First-principles data

ScMn6Ge6 in P6/mmm, substitutional antimony impurity at the germanium site (site 3 of 3), 1 out of 18 by hybrid DFT (HSE06) (remark: doubtful: the cells may be in different spin or electronic states, so their differences needn't come from the stated change) => density of states within about 0.4 eV of the Fermi energy 0.391 states/eV per atom, spin polarization ratio near the Fermi energy -30.40 %, net spin magnetization integrated over the cell 53.74 μB, highest spin moment of any atom 3.547 μB
1T-TiTe2 in P-3m1 by DFT (r2SCAN) => density of states within about 0.4 eV of the Fermi energy 0.456 states/eV per atom